First-principles data

crystal & symmetry & functional & heat of formation [eV atom⁻¹] & lab value \\
\hline
LiNi(SO4)(OH) & P-1 & r2SCAN+U & -1.66 & - \\
TlLuH3 & Pm-3m & DFT (r2SCAN) & 0.62 & - \\
CsTl3Cl4 & Im-3m & r2SCAN+rVV10 & -1.47 & - \\
zircon-type CrLuO4 & - & DFT (PBE) & -2.58 & - \\
GdZn2In & Pmma & DFT (r2SCAN) & -0.39 & - \\
MoO3·H2O & Cm & r2SCAN+D4 & -1.63 & H2MoO4 (P-1): formation enthalpy -1046 kJ/mol (white form) \\
HfGeCl8 & P-1 & HSEsol & -1.51 & - \\
BaIBr & Pnma & r2SCAN+rVV10 & -2.37 & - \\
Al5C3N & P63mc & DFT (PBE) & -0.33 & - \\
OsThGe3 & I4mm & DFT (r2SCAN) & -0.50 & - \\
AlMg2LiO4 & Fmmm & DFT (r2SCAN) & -2.94 & - \\
Ir3Be4B & Cmmm & DFT (PBE) & -0.38 & - \\